When the Mg_{Al}-Mg_{Al} complex in θ-aluminium oxide [C2/m, monoclinic] (charge +1, spin 3/2, on the Al site with 4 O at a mean 1.77 Å and the Al site with 6 O at a mean 1.93 Å, about C1 symmetry, nucleus: O with 1 Al at 1.88 Å and 2 Mg at 1.91 to 2.06 Å, with the most spin) is calculated with HSE06, the isotropic hyperfine parameter a for ¹⁷O is -15.0 MHz, the anisotropic ¹⁷O hyperfine coupling constant b (A∥ = a + 2b) is -42.2 MHz, the C_Q(¹⁷O) is -15.3 MHz, the asymmetry parameter of the electric-field-gradient (EFG) tensor is 0.17, the Voronoi atomic spin population ρ is 0.854 electrons and the spin-up minus spin-down s occupation in the atom's PAW sphere is 0.012 electrons. We ran HSE06 on vanadium incorporated on the B sublattice in c-boron nitride (charge 0, spin 1, about Td symmetry, nucleus: V with 4 N at 1.83 Å, part of the defect and with the most spin) (remark: not checked against measurements) and found that its quadrupole coupling constant e²qQ/h for ⁵¹V is 0.00 MHz. We ran r²SCAN+rVV10 on the reaction Zr* + 4 F* + 2 CH3COOH(g) → Zr vacancy + ZrF2(CH3COO)2(g) + 2 HF(g) at a top Zr atom (originally bonded to 6 F; already out on the surface, 6.4 Å from its lattice site) on F-covered monoclinic ZrO2(-111), 18.0 F atoms/nm² (in a rebuilt form of the surface, 1.33 nm² cell) (remark: this method missed its lab check on which materials etch; the surface has many rebuilt forms, and lower ones may exist; the surface is metastable, as it has a lower form) and found that its overall energy of reaction per atom etched is 2.70 eV. When thermal (non-plasma) ALD of Ni onto Ni(111) with sequential Ni(iPr-dad)2 and O3 exposures, Ni(iPr-dad)2 first (doses: 10 Pa for 2 s then 100 Pa for 10 s, with 5 s purges, iPr-dad: 1,4-diisopropyl-1,4-diazabutadiene) is calculated with a mean-field microkinetic model on r²SCAN+rVV10//rev-vdW-DF2 (worse than guessing on published processes) (remark: this model missed its lab check; the growth of metal is probably false, as such processes give oxides; the model has no sink for the precursor's carbon, so any that stays limits growth; saturation is unsure, as dense layers rebuild the surface), the T_min of the ALD window (scan range 50–400 °C) is 250 °C. We ran r²SCAN with half a core hole on an O atom (of a hydroxyl; neighbours Zn at 2.04 Å (which has 4 O), In at 2.21 Å (6 O), In at 2.27 Å (5 O); H at 0.981 Å; 0.98 Å from the defect) at interstitial H (charge +1; as a hydroxyl; nearest metals Zn at 2.4 Å, Zn at 2.5 Å, In at 2.6 Å, In at 2.7 Å and In at 2.9 Å) in amorphous In-Zn mixed oxide with a molar In-to-Zn ratio of 2:1 (remark: such values missed their lab check; a learned potential made the glass) and found that its shift in the O K-edge absorption threshold with respect to the same atom without the defect is 2.53 eV and its E_centroid(with defect) − E_centroid(without defect) for the same atom's O K-edge absorption is 1.43 eV. When the splitting of surface-bound SiH3Cl into adsorbed SiH2Cl and one hydrogen adatom on the silicon-terminated (111) face of CoSi2 precovered with 5.4 cobalt atoms per square nanometer (1.12 nm² cell) is calculated with harmonic transition-state theory on rev-vdW-DF2 (remark: this method missed its lab check on clean surfaces' barriers; DFT didn't follow the whole path), the log10 of the site-normalized backward rate constant in s⁻¹ at unit coverages, 300 °C is 10.1 and the log₁₀ of the surface reaction probability per collision from the gas phase at 300 °C is 0.0. When the N_{O} defect in monoclinic zirconium oxide [P2_1/c, monoclinic] (on the O site with 3 Zr neighbours at a mean 2.09 Å, net spin 0 μB at charge +3 and 1 μB at charge +2, in a metastable form at charge +2) is calculated with DD-r²SCAN (remark: one charge is never the lowest (negative U); the spin is unsure), the triple donor level (2+/3+) above E_v is 1.83 eV and the triple donor level (2+/3+) below E_c is 4.18 eV. When the protonolysis reaction RuCl4 + (CH3)2NNH2 → Ru(CH3N(CH3)NH)Cl3 + HCl in the gas phase is calculated with ωB97X-D3(BJ) (remark: a ground state's spin is unsure), the length of the first reactant's ruthenium–chlorine bond undergoing reaction is 2.16 Å, the Ru–Cl Mayer bond order in the first reactant (reacting bond) is 1.10 and the Hirshfeld charge q_Ru in reactant 1 is 0.51 e. When a Cl atom (in Cl2MoO; bonded to Mo, and to Ti of the surface; Cl-Mo 2.44 Å, Cl-surface Ti 2.58 Å) of reacted MoOCl4 (split into Cl2Mo (on Si and Ti), O (on Si and Ti) and 2 × Cl (on Ti)) on bare TiSi2 (001) substrate (C54 phase) (coverage 0.64 per nm²) is calculated with PBEsol ΔSCF on r²SCAN+rVV10 geometries (remark: its lab check passed, but had no case like this; the thin slab distorts; the surface is metastable, as it has a lower form; other products may be lower), the Cl 2p3/2 core-level binding energy (CLBE, Fermi-level reference, aligned to one measured peak) is 198.40 eV. We ran r²SCAN+rVV10//rev-vdW-DF2 on the reaction Al(Me-amd)Cl* → Al(Me-amd)* + Cl* on Al-terminated Ni2Al3(10-11) (Me-amd: N,N'-dimethylacetamidinate) (remark: this method puts whole depositions too far uphill) and found that its energy change of the surface reaction, each species adsorbed on its own is 0.23 eV. When Cu(Me-amd) adsorbed on Al-terminated θ-CuAl2(001) precovered with 16.4 H per nm² (1.46 nm² cell, Me-amd: N,N'-dimethylacetamidinate) is calculated with rev-vdW-DF2 (remark: this method missed its lab check on clean surfaces; the surface itself rearranges; the layer rearranges into a higher form than its reference, and a lower one may exist; an adsorbed state may be short-lived; it may split as it lands; the search may have missed a lower arrangement of the layer; may include a further rebuilding of the surface), the binding energy to the surface (negative if bound) is -4.45 eV and the change in adsorption energy relative to the clean surface (positive = weaker binding) is -0.03 eV. We ran HSE06 on the Si_{N}-Ti_{Si} complex in β-trisilicon tetranitride (in its lowest form at each charge) (remark: a charge isn't stable at this strain; not checked against measurements) and found that its ΔE_form (-2% biaxial strain, (001) plane, q = +1, E_F at VBM) is 1159 meV. When the dissociation of adsorbed CH4 into adsorbed CH3 and H on Rh(100) is calculated with harmonic transition-state theory on optB88-vdW//rev-vdW-DF2 (remark: the same calculation in rev-vdW-DF2 missed its lab check on barriers), the log10 k_fwd (s⁻¹) at 200 °C is 6.2, the log10 k_fwd (s⁻¹) at 300 °C is 7.1, the log10 k_fwd (s⁻¹) at 400 °C is 7.6, the log10 of the site-normalized backward rate constant in s⁻¹ at unit coverages, 300 °C is 8.5 and the log₁₀ of the surface reaction probability per collision from the gas phase at 300 °C is -3.7. We ran RPBE//rev-vdW-DF2 on the dissociation of adsorbed CH3C(CH)(CH3)NH2 into adsorbed CH3C(C)(CH3)NH2 and H on W(110) and found that its energy barrier for the surface reaction from the adsorbed initial state is 0.25 eV. When a freestanding 0.64-nm-thick (111)-oriented thin film of TaC (tantalum(IV) carbide) [Fm-3m, cubic] (5 atomic layers, both faces Ta-terminated) is calculated with r2SCAN (remark: this method missed its lab check on elements' work functions), the electron work function is 4.92 eV. We ran r2SCAN on the N_{O}-H_{i} complex in bixbyite indium sesquioxide [Ia-3, cubic] (net spin 1 μB at charge +3 and 0 μB at charge +2, in a metastable form at charge +3) (remark: it has rearranged away from the named sites; one charge is never the lowest (negative U); the pair isn't bound at some charges; one charge would lose its carrier to a band; the host also self-traps holes; such energies were too low in their lab check) and found that its E_abs for hole photoemission to the valence band from q = +3 (vertical) is 1.08 eV.